DFT results

Crystal	Method	Remark	Result
Mo(110) in contact with Pd-terminated PdCoO2(0001)	r²SCAN+rVV10	this method failed its lab check	work of separation 5.68 J/m²; work of adhesion (at most twice the metal's surface energy) 5.68 J/m²; contact angle 47 degrees
Os(0001) in contact with RuO2(110)	r²SCAN+rVV10	-	work of separation 2.51 J/m²; work of adhesion (at most twice the metal's surface energy) 2.51 J/m²; contact angle 108 degrees; spacing 1.57 Å
Ni3B(011) (Pnma) grown on La2Hf2O7(110) (Fd-3m)	r²SCAN+rVV10	this method failed a lab check: work of separation	work of separation 1.23 J/m²
Y2O3(110) (Ia-3) grown on Bi12SiO20(110) (I23)	r²SCAN+rVV10	-	work of separation 1.30 J/m²; shortest distance across 2.17 Å; interface dipole -0.93 eV
RuSe2(100) (Pa-3) grown on AgGaS2(101) (I-42d)	r²SCAN+rVV10	-	work of separation 0.61 J/m²; shortest distance across 2.42 Å; interface dipole -0.69 eV
Ni(111) in contact with TiO2-terminated SrTiO3(001)	r²SCAN+rVV10	this method failed a lab check: a work of adhesion's change between two substrates	work of separation 1.54 J/m²; work of adhesion (at most twice the metal's surface energy) 1.54 J/m²; contact angle 112 degrees
YAg(110) (Pm-3m) grown on RbO(011) (Immm)	r²SCAN+rVV10	this method failed a lab check: work of separation	work of separation 1.98 J/m²
Ta(110) (Im-3m) grown on BaTe3(100) (P-421m)	r²SCAN+rVV10	this method failed a lab check: work of separation	work of separation 2.73 J/m²
SmSI(0001) (R-3m) grown on BeO(10-10) (P63mc)	r²SCAN+rVV10	-	work of separation 0.25 J/m²; shortest distance across 3.40 Å; interface dipole -0.05 eV
NdMg2(111) (Fd-3m) grown on GdAlO3(110) (Pnma)	r²SCAN+rVV10	this method failed a lab check: work of separation	work of separation 1.46 J/m²
CoPt(001) (P4/mmm) grown on SrCO3(100) (Pnma)	r²SCAN+rVV10	this method failed a lab check: work of separation	work of separation 1.08 J/m²
NbB(010) (Cmcm) grown on W(100) (Pm-3n)	r²SCAN+rVV10	-	work of separation 5.00 J/m²; shortest distance across 2.36 Å; contact potential -0.18 eV
Pd(111) in contact with TiN(001)	r²SCAN+rVV10	-	work of separation 2.71 J/m²; work of adhesion (at most twice the metal's surface energy) 2.71 J/m²; spacing 2.29 Å
P6/mmm TaB2(0001) on 4H SiC(0001)A	r²SCAN+rVV10	this method failed a lab check: work of separation	work of separation 5.48 J/m²
R-3m Sr3P2O8(01-12) on P3121 Te(10-10)	r²SCAN+rVV10	-	work of separation 0.37 J/m²; shortest distance across 2.64 Å; interface dipole -0.53 eV
SrS2(112) (I4/mcm) grown on CuBr(100) (F-43m)	r²SCAN+rVV10	-	work of separation 0.71 J/m²; shortest distance across 2.18 Å; interface dipole -1.41 eV
Cu2GeTe3(010) (Imm2) grown on CuCl(110) (F-43m)	r²SCAN+rVV10	this method failed a lab check: work of separation	work of separation 0.23 J/m²
R-3m SrNiF6(10-10) on P42/mnm SnO2(110)	r²SCAN+rVV10	-	work of separation 0.67 J/m²; shortest distance across 2.12 Å; interface dipole -0.42 eV
P21/m MoTe2(001) on Fm-3m ThGe(100)	r²SCAN+rVV10	-	work of separation 0.77 J/m²; shortest distance across 3.13 Å; contact potential 0.94 eV
Si(100) (Fd-3m) grown on BaWO4(001) (I41/a)	r²SCAN+rVV10	-	work of separation 0.93 J/m²; shortest distance across 1.77 Å; interface dipole 1.47 eV
Cr(110) in contact with Ta2O5(111)	r²SCAN+rVV10	this method failed a lab check: a work of adhesion's change between two substrates	work of separation 1.86 J/m²; work of adhesion (at most twice the metal's surface energy) 1.86 J/m²; contact angle 114 degrees
Pt(001) on LaAlO3(10−10) (rhombohedral perovskite structure)	r²SCAN+rVV10	this method failed a lab check: a work of adhesion's change between two substrates	work of separation 1.30 J/m²; work of adhesion (at most twice the metal's surface energy) 1.30 J/m²; contact angle 119 degrees
Cu3Au(111) (Pm-3m) grown on FePt(101) (P4/mmm)	r²SCAN+rVV10	-	work of separation 3.59 J/m²; shortest distance across 2.60 Å; contact potential 0.08 eV
Pt(111) (Fm-3m) grown on La2SiO5(10-1) (P21/c)	r²SCAN+rVV10	this method failed a lab check: work of separation	work of separation 1.23 J/m²
Sn(100) in contact with Ta-terminated tungsten carbide-type TaN(0001)	r²SCAN+rVV10	-	work of separation 3.46 J/m²; work of adhesion (at most twice the metal's surface energy) 1.19 J/m²; contact angle 0 degrees; spacing 2.40 Å
Cu2HgSiS4(110) (Pmn21) grown on Cu2O(111) (Pn-3m)	r²SCAN+rVV10	-	work of separation 0.98 J/m²; shortest distance across 2.03 Å; interface dipole -0.08 eV
PbBr2(001) (Pnma) grown on In6WO12(0001) (R-3)	r²SCAN+rVV10	-	work of separation 0.50 J/m²; shortest distance across 2.42 Å; interface dipole -0.27 eV
Rh(111) in contact with rutile-type GeO2(100)	r²SCAN+rVV10	this method failed a lab check: a work of adhesion's change between two substrates	work of separation 1.10 J/m²; work of adhesion (at most twice the metal's surface energy) 1.10 J/m²; contact angle 126 degrees
TaO2(100) (P42/mnm) grown on YOF(0001) (R-3m)	r²SCAN+rVV10	this method failed a lab check: work of separation	work of separation 1.02 J/m²
CuGaSe2(101) (I-42d) grown on ZnGeP2(101) (I-42d), lattice match 2	r²SCAN+rVV10	-	work of separation 1.22 J/m²; shortest distance across 2.17 Å; interface dipole -0.05 eV
AlGaN2(010) (Pmc21) [wurtzite (10-10)] grown on BeO(10-10) (P63mc)	r²SCAN+rVV10	-	work of separation 1.00 J/m²; shortest distance across 1.77 Å; interface dipole 0.08 eV
ZnAs(010) (Pbca) grown on MgF2(100) (P42/mnm)	r²SCAN+rVV10	-	work of separation 0.58 J/m²; shortest distance across 2.08 Å; interface dipole -0.32 eV